Compound; Space group; Functional; Remark; Bulk elastic modulus [GPa]
Li2Hg2PSb; No. 160; r²SCAN; -; 48
TaPtCu; No. 187; MACE-MPA-0 (machine-learned potential); -; 236
NaLaTe2; No. 166; GGA-PBEsol; -; 29
Pb2Ti3O8; No. 12; SevenNet-l3i5 (machine-learned potential); -; 78
VRuTaO6; No. 102; MACE-MPA-0 (machine-learned potential); -; 198
Ta5In3; No. 65; PET-OMat-S (machine-learned potential); -; 148
CsAgS; P63/mmc; GGA-PBEsol; -; 37
NaFeO3; R-3c; GGA-PBEsol; not the ground state; 167